CdAl2O4 in #160
functional: r²SCAN
calculated band gap: 2.99 eV

MgTa4C5 in #87, (310) face
functional: r²SCAN
surface energy: 1.59 J/m²

Sr6Pb2O in #225
functional: r²SCAN
net moment: 0.00 μB per atom

half-Heusler ScPtSn
functional: r²SCAN
energy of formation: -1.11 eV per atom

Ag2SiSe3 in Cmc21
functional: r2SCAN+rVV10
density: 5.50 g/cm³
energy above competing phases: 40 meV/atom
cohesive energy: 3.50 eV/atom

KGa3Ge in #107
functional: r2SCAN+rVV10
energy of formation: -0.20 eV per atom

Ba3Cu3AuSi2 in #189
functional: r²SCAN
energy of formation: -0.38 eV per atom

NiB36N36 in #12
functional: r2SCAN+rVV10
volume: 9.0 Å³ per atom

Ni5Be4Si2 in #71, (123) face, non-spin-polarized
functional: LDA
surface energy: 2.22 J/m²

GdAsO4 in #141
functional: HSE
calculated band gap: 6.06 eV

NbB3O6 in Pm
functional: r²SCAN
density: 2.90 g/cm³
energy above competing phases: 138 meV/atom
cohesive energy: 6.64 eV/atom

BeMoO4 in #82, (123) face
functional: r2SCAN+rVV10
remark: may be polar
surface energy: 0.58 J/m²